Simulation summary

| Compound | Case | Method | Remark | In 1s XPS binding energy shift (initial-state approximation) referenced to the mean of all In sites in the defect-free film [eV] | Initial-state In 1s core-level shift (CLS) from the same atom's binding energy in the pristine structure [eV] |
|---|---|---|---|---|---|
| amorphous InGaZnO4 (cooled at 270 K/ps) | In atom (bonded to 5 O; 2.63 Å from the defect) at an O vacancy (charge +2; the missing O was bonded to 2 In and 1 Ga; nearest metals Ga at 1.9 Å, In at 2.4 Å, In at 2.6 Å, Ga at 3.5 Å and Ga at 3.5 Å) | DFT (r2SCAN) | not checked against measurements; a learned potential made the glass; without the cell's charged background, about 0.2 eV higher per unit of positive charge; with the core hole its sign may differ | 0.80 | 0.47 |